NdPd₂As₂ [I4/mmm]
functional: r2SCAN
product of resistivity and electron mean free path along the least favourable axis: 20.9 ×10⁻¹⁶ Ω m²

Pu₃PtIn₃Ge₂ [P6̄2m]
functional: r2SCAN
product of resistivity and electron mean free path along the least favourable axis: 92.2 ×10⁻¹⁶ Ω m²
transport spin polarization: 45 %

YRu3B2 [P6/mmm]
functional: r2SCAN
product of resistivity and electron mean free path along the least favourable axis: 13.2 ×10⁻¹⁶ Ω m²

LaScAu [P4/nmm]
functional: r2SCAN
product of resistivity and electron mean free path along the least favourable axis: 18.9 ×10⁻¹⁶ Ω m²

VWIrPt [Pmmm]
functional: r2SCAN
product of resistivity and electron mean free path along the least favourable axis: 9.98 ×10⁻¹⁶ Ω m²

Sc6Ag5Bi [Immm]
functional: r2SCAN
product of resistivity and electron mean free path along the least favourable axis: 23.1 ×10⁻¹⁶ Ω m²

TiNbB₃ [Cmcm]
functional: r2SCAN
product of resistivity and electron mean free path along the least favourable axis: 25.0 ×10⁻¹⁶ Ω m²

Ca₂InSnN [P4/mmm]
functional: r2SCAN
product of resistivity and electron mean free path along the least favourable axis: 27.2 ×10⁻¹⁶ Ω m²